Calculated properties

Formula & Space group & Case & measured & Functional & Result \\
\hline
tetragonal Co$_{2}$B (dicobalt boride) & I4/mcm & - & - & PBEsol+DMFT at 600 K with a fixed double counting & magnetic-ion contribution to the states at the poorer edge of the DMFT gap (0 if there is no gap or a wide band sets it) 0.00 % \\
orthorhombic SrCuO$_{2}$ & - & - & - & r²SCAN+U & maximum local moment m$_{max}$ 0.58 μB; J$_{s}$ 0.00 T; E(lowest non-FM order) − E(FM) -158 meV per magnetic atom \\
monoclinic SrLaNiRuO$_{6}$ & Pc & - & - & r²SCAN & maximum local moment m$_{max}$ 1.62 μB; J$_{s}$ 0.00 T; E(lowest non-FM order) − E(FM) -22 meV per magnetic atom \\
tetragonal Sc$_{2}$Co$_{5}$AlB$_{2}$ & P4/mbm & - & - & r²SCAN & shear modulus 124 GPa; E-modulus 303 GPa \\
monoclinic C$_{3}$N$_{3}$Cl$_{3}$ (2,4,6-trichloro-1,3,5-triazine) & C2/c & - & - & r²SCAN+D4 & net spin moment 0.00 μ_B/atom \\
ZrSi2O6 & C2/c & - & - & r²SCAN & bulk modulus B$_{0}$ 100 GPa \\
Sc2Mg2Co & I4/mmm & - & - & r²SCAN & formation enthalpy -0.19 eV/atom \\
rock salt potassium fluoride & - & - & formation enthalpy = -134.51 kcal/mol (291 K) & r²SCAN & formation enthalpy -2.93 eV/atom \\
Cs2ZrF6 & P-3m1 & - & - & r²SCAN & mass density 4.43 g cm⁻³; energy above the convex hull of competing phases -36 meV/atom; cohesive energy (E$_{coh}$) 5.06 eV/atom \\
rhombohedral Ti$_{2}$Ni$_{2}$Be$_{15}$ & R$\bar{3}$m & - & - & the RPA on formation and cohesion (on r²SCAN's orbitals) & RPA cohesive energy 3.69 eV/atom \\
tetragonal Sr$_{2}$Nb$_{5}$O$_{9}$ & P4/mmm & - & - & PBEsol+DMFT at 600 K, paramagnetic & mass enhancement m*/m from DFT+DMFT 1.14; coefficient of the T-linear electronic heat capacity per formula unit in DMFT 11.8 mJ/(mol K²); DMFT local moment μ$_{loc}$ (instantaneous) 1.547 μB; long-time local moment from DMFT 0.12 μB; gap in the paramagnetic DMFT spectral function 0.0 eV \\
monoclinic RbNaZrS$_{3}$ & C2/c & - & - & r²SCAN+rVV10 & mass density 3.05 g cm⁻³; energy above the convex hull of competing phases 34 meV/atom; cohesive energy (E$_{coh}$) 4.56 eV/atom \\
antifluorite lithium sulphide & - & - & - & r²SCAN & shear modulus 35 GPa; E-modulus 83 GPa \\
tetragonal thallium indium diselenide & - & - & - & r²SCAN+rVV10 & formation enthalpy -0.67 eV/atom \\
Li2PtAl & F-43m & (110) surface & - & r²SCAN & E$_{surf}$ 1.11 J/m² \\
cubic Laves phase ZrW$_{2}$(331) & - & - & - & r²SCAN & E$_{surf}$ 3.26 J/m² \\
TaVO4 & I41md & - & - & HSE & calculated electronic band gap 2.80 eV \\
Ag2CuTaTe4 & P-42m & - & - & the RPA on formation and cohesion (on r²SCAN's orbitals) & RPA cohesive energy 3.47 eV/atom; RPA formation energy -0.257 eV/atom \\
tetragonal MgZn$_{3}$Te$_{4}$ & I$\bar{4}$2m & - & - & r²SCAN+rVV10 & shear modulus 20.8 GPa; E-modulus 55 GPa \\
orthorhombic SrPbTi$_{2}$O$_{6}$(100) & Amm2 & - & - & r²SCAN+U & E$_{surf}$ 1.04 J/m² \\
orthorhombic SrV$_{2}$O$_{5}$ & Pmmn & start: r²SCAN & - & spin-polarised G0W0@r²SCAN (with r²SCAN+U's spin-orbit coupling added) & spin–orbit-corrected G₀W₀(r²SCAN) bandgap 2.54 eV; conduction band edge spin splitting (r2SCAN+G0W0 with SOC) 0.00 eV; energy of the lowest unoccupied d level above the conduction band minimum (G0W0 on r2SCAN, with SOC) 0.00 eV \\
thortveitite-type manganese(II) pyroarsenate & - & - & - & r²SCAN+U & bulk modulus B$_{0}$ 112 GPa \\
PrAu2Al & Pnma & - & - & r²SCAN & formation enthalpy -0.77 eV/atom \\
La2GdO3 & Immm & (130) surface & - & r²SCAN & E$_{surf}$ 0.89 J/m² \\